Simulation summary

Task: estimate the DFT (r2SCAN) result for MnPd3Ag4 (Immm) (spins ferromagnetic).
Answer: a-axis length 3.920 Å, lattice parameter b 4.089 Å, unit cell dimension c 16.05 Å, ρ_calc 10.40 g/cc and mean nearest-neighbour (NN) spacing 2.781 Å

Q: What does r2SCAN+D3(BJ) give for Au (+2.4% [110] uniaxial strain)?
A: The D(E) averaged from about 0.2 eV below to about 0.2 eV above EF is 0.267 states/eV per atom and the mean carrier speed at the Fermi energy is 14.36 10⁵ m/s.